DFT results

crystal  theory  stable defect charge q (EF = midgap) [e]  single stable charge state [e]
(NH)_S in free-standing monolayer 2H-WS₂  HSE06 hybrid DFT  0.00  0.00